zinc iodide [#142] / RPBE//rev-vdW-DF2 (remark: not checked against measurements) / harmonic enthalpy of formation at 298 K (from solid Zn and I2 gas at 1 bar): -0.622 eV/atom
Nb4O5 [P42/nmc] / r2SCAN+rVV10//rev-vdW-DF2 (remark: not checked against measurements; open d shells are described poorly without a U) / harmonic enthalpy of formation at 298 K (from solid Nb and O2 gas at 1 bar): -2.455 eV/atom
Hf2Al3 [Fdd2] / RPBE//rev-vdW-DF2 / harmonic enthalpy of formation at 298 K: -0.417 eV/atom
molybdenum oxytrichloride [#14] / r2SCAN+rVV10//rev-vdW-DF2 (remark: not checked against measurements; has imaginary modes; open d shells are described poorly without a U) / harmonic enthalpy of formation at 298 K (from solid Mo and O2 gas at 1 bar and Cl2 gas at 1 bar): -1.402 eV/atom
zirconium monobromide [#166] / r2SCAN+rVV10//rev-vdW-DF2 (remark: not checked against measurements; its phonons are doubtful) / harmonic enthalpy of formation at 298 K (from solid Zr and Br2 gas at 1 bar): -1.335 eV/atom
niobium dioxide [#88] / optB88-vdW//rev-vdW-DF2 (remark: not checked against measurements) / harmonic enthalpy of formation at 298 K (from solid Nb and O2 gas at 1 bar): -2.801 eV/atom
V4O7 [P-1] / r2SCAN+rVV10//rev-vdW-DF2 (remark: not checked against measurements; open d shells are described poorly without a U) / harmonic enthalpy of formation at 298 K (from solid V and O2 gas at 1 bar): -2.726 eV/atom
O1-cobalt dioxide / rev-vdW-DF2 (remark: not checked against measurements; has imaginary modes; open d shells are described poorly without a U) / harmonic enthalpy of formation at 298 K (from solid Co and O2 gas at 1 bar): -0.981 eV/atom
platinum tetrafluoride [#43] / rev-vdW-DF2 (remark: not checked against measurements; has imaginary modes) / harmonic enthalpy of formation at 298 K (from solid Pt and F2 gas at 1 bar): -1.285 eV/atom
dinickel phosphide [#189] / RPBE//rev-vdW-DF2 (remark: not checked against measurements) / harmonic enthalpy of formation at 298 K (from solid Ni and black phosphorus): -0.463 eV/atom
Ni31 Si12 [#150] / optB88-vdW//rev-vdW-DF2 / harmonic enthalpy of formation at 298 K: -0.420 eV/atom
molybdenum tetraphosphide [#15] / rev-vdW-DF2 (remark: not checked against measurements) / harmonic enthalpy of formation at 298 K (from solid Mo and black phosphorus): -0.360 eV/atom
niobium pentafluoride [#12] / optB88-vdW//rev-vdW-DF2 (remark: not checked against measurements; has imaginary modes) / harmonic enthalpy of formation at 298 K (from solid Nb and F2 gas at 1 bar): -3.240 eV/atom
NiAs-type vanadium phosphide / r2SCAN+rVV10//rev-vdW-DF2 (remark: not checked against measurements) / harmonic enthalpy of formation at 298 K (from solid V and black phosphorus): -0.906 eV/atom
Hf3P2 [Pnma] / rev-vdW-DF2 (remark: not checked against measurements) / harmonic enthalpy of formation at 298 K (from solid Hf and black phosphorus): -1.176 eV/atom
tantalum pentachloride [#12] / r2SCAN+rVV10//rev-vdW-DF2 (remark: not checked against measurements; has imaginary modes) / harmonic enthalpy of formation at 298 K (from solid Ta and Cl2 gas at 1 bar): -1.635 eV/atom
rhombohedral aluminum carbide [#166] / optB88-vdW//rev-vdW-DF2 (remark: not checked against measurements) / harmonic enthalpy of formation at 298 K: -0.266 eV/atom
Nb5 P3 [#62] / optB88-vdW//rev-vdW-DF2 (remark: not checked against measurements) / harmonic enthalpy of formation at 298 K (from solid Nb and black phosphorus): -0.863 eV/atom
Al3 Pt2 [#164] / RPBE//rev-vdW-DF2 / harmonic enthalpy of formation at 298 K: -0.977 eV/atom
Nb3B2 [P4/mbm] / rev-vdW-DF2 (remark: not checked against measurements) / harmonic enthalpy of formation at 298 K: -0.672 eV/atom
B1 Pt2 [#194] / r2SCAN+rVV10//rev-vdW-DF2 (remark: not checked against measurements) / harmonic enthalpy of formation at 298 K: -0.198 eV/atom
Rh5 Si3 [#55] / rev-vdW-DF2 / harmonic enthalpy of formation at 298 K: -0.719 eV/atom
palladium triphosphide [#204] / rev-vdW-DF2 (remark: not checked against measurements; counts from a falsely ferromagnetic state of an element) / harmonic enthalpy of formation at 298 K (from solid Pd and black phosphorus): -0.277 eV/atom
Mo8 P5 [#6] / RPBE//rev-vdW-DF2 (remark: not checked against measurements) / harmonic enthalpy of formation at 298 K (from solid Mo and black phosphorus): -0.491 eV/atom